{"formula": "tungsten molybdenum sulfide (W2MoS6)", "case": "atomically thin sheet, uniaxial strain εxx = +1.2%, x ∥ shortest lattice vector", "xc": "DFT (PBE)", "mean electron effective mass [electron masses]": 0.37}